Calculated properties

r2SCAN+rVV10 run on CH4 on am-SiO2 with a surface OH concentration of 4.1×10¹⁴ cm⁻², intact molecule, surface coverage 0.69 nm^-2 (remark: one small patch, and a learned potential made the glass; the surface is metastable, as it has a lower form) finished: closest-contact distance between adsorbate C and surface H atoms not bonded to each other = 2.29 angstrom, largest change in C–H bond distance upon adsorption = 0.002 angstrom
r2SCAN+rVV10 run on Hf(NMe2)4 adsorbed on 4H-SiC(0001), with one H on each top Si atom, intact molecule, surface coverage 1.02 nm^-2 finished: closest-contact distance between adsorbate C and surface H atoms not bonded to each other = 2.78 angstrom, largest change in Hf–N bond distance upon adsorption = 0.012 angstrom
r2SCAN+rVV10 run on CoCp2 adsorbed on Si(100)-(2×1), with one OH and one H on each dimer, and every OH on the same side of the row, intact molecule, surface coverage 0.85 nm^-2 (remark: the gap nearly closes, so it's sensitive to the cell and method) finished: closest-contact distance between adsorbate C and surface H atoms not bonded to each other = 2.48 angstrom, largest change in Co–C bond distance upon adsorption = -0.031 angstrom, largest-magnitude change in C-C bond length on adsorption (signed) = -0.012 angstrom
r2SCAN+rVV10 run on SiH2(NEt2)2 adsorbed on hydroxylated α-Al2O3(0001), with 15.3 bridging OH per nm², intact molecule, surface coverage 0.73 nm^-2 finished: closest-contact distance between adsorbate C and surface H atoms not bonded to each other = 2.51 angstrom